| Formula | Case | Functional | Remark | Result |
|---|---|---|---|---|
| methylated amorphous SiO2 (a model of SiOCH), with 2.8 Si-CH3 and 1.4 OH per nm² | reaction Ru(chd)(CO)3 → Ru(chd)(CO)2* + CO (Ru(chd)(CO)3 = tricarbonyl(1,3-cyclohexadiene)ruthenium) at a full inhibitor layer of (dimethylamino)trimethylsilane (bound by SiMe3(NMe2) + H* → SiC3H9* + C2H7N; 0.7 per nm²), 1.45 nm² cell, gas at 10 Pa | transition-state theory on rev-vdW-DF2//r2SCAN+rVV10 | not checked against measurements; a product has no bond to the surface, and might desorb; one patch of a glass that a learned potential made; the slab may have a lower form; with estimated vibrations | log10 of the backward rate constant (s⁻¹) at 250 °C 12.6 |
| CO adlayer on the Al-terminated Al3Ti(110) surface | slab cell with a surface area of 1.4 nm² | r2SCAN+rVV10//rev-vdW-DF2 | not checked against measurements; the surface itself rearranges; at best metastable in rev-vdW-DF2 | mean adsorption energy per adsorbate at 10.7 per nm² (negative values mean binding) -0.94 eV; mean adsorption energy per adsorbate at 12.9 per nm² (negative values mean binding) -0.87 eV |
| electron-impact ion-pair formation from gas-phase Mo(C6H6)(CO)3 producing Mo(C6H6)(CO)2⁻ and CO⁺ | - | r2SCAN-D4//ωB97X-D3(BJ) | not checked against measurements | thermochemical threshold at 0 K 14.92 eV |
| bulk Ge (Fd-3m) containing Tl_Ge defects at a site fraction of 0.781% (3.4×10²⁰ cm⁻³) | periodically doped with neutral impurities, r2SCAN cell parameters from before doping, excluding SOC, CB edge read at the L point | TASK on r2SCAN geometries | not checked against measurements | hole–dopant scattering potential (rms matrix element × cell volume) for states 0.48 Å⁻¹ apart and 0.28 eV from the band edge 100 eV Å³ |
| amorphous InGaZnO4 (cooled at 270 K/ps) | In atom (bonded to 5 O at 2.05 to 2.41 Å), defect-free, quenched sample 8 | r2SCAN with semicore states | such values missed their lab check, which had only other elements; a learned potential made the glass | C_Q(¹¹⁵In) 253 MHz |
| amorphous Si3N4 bearing 4.3 NH2 groups and 4.3 NH groups per square nanometer | N atom (in C6H18HfN3; bonded to 2 C and Hf, and to Si of the surface) of the adsorbed product of the step N-H* + Hf(NMe2)4 → N-Hf(NMe2)3* + HNMe2, adsorbate coverage of 0.86 per nm² | PBEsol ΔSCF on r2SCAN+rVV10 geometries | not checked against measurements; one small patch, and a learned potential made the glass; the surface is metastable, as it has a lower form; the product may have lower forms | core-level shift (CLS) of N 1s referenced to the N atom with 2 C and one Hf as nearest neighbors in an isolated Hf(NMe2)4 molecule -0.41 eV |
| gas-phase reaction CH3C(O)OH + Si(OCH3)(OSiH3)3 → Si(OH)(OSiH3)3 + CH3OC(CH3)O | second reactant: a molecular model of a methoxy group; surface modeled: silica | PW6B95-D3(BJ)//ωB97X-D3(BJ) | not checked against measurements | ΔH_rxn at 298 K -10.9 kJ mol⁻¹ |
| wurtzite Al0.75Sc0.25N with 2.08% Ca and 2.08% Zr on the cation sublattice | 0 GPa, Al34Sc12ZrCaN48 quasirandom supercell, single configuration, one polar domain | LDA | not checked against measurements | elastic constant C11 312 GPa; elastic constant C12 153 GPa; elastic constant C13 136 GPa; elastic constant C33 223 GPa; elastic constant C44 98 GPa |